1. 4H-silicon carbide, Mg–H complex (Mg_Si–H_i): HSE06 (remark: shallow levels aren't counted) highest stable charge 1 e, lowest stable charge -1 e